First-principles data

PBE0-D3(BJ)//ωB97X-D3(BJ) gives electron-impact ion-pair formation from gas-phase As(SiH₃) giving SiH₃⁺ + As⁻ (remark: not checked against measurements) a thermochemical threshold energy at 0 K of 9.90 eV.